ScAgSn [P-62m, no. 189] | DFT (r2SCAN) | tin 5p occupation number per atom 3.5 | band center ε_5p − EF of occupied Sn states -2.78 eV
Y7Pd2Pt2 [Imm2, no. 44] | DFT (r2SCAN) | yttrium 4d occupation number per atom 2.0 | band center ε_4d − EF of occupied Y states -1.99 eV | palladium 4d occupation number per atom 9.3 | band center ε_4d − EF of occupied Pd states -3.52 eV | platinum 5d occupation number per atom 9.0 | band center ε_5d − EF of occupied Pt states -3.70 eV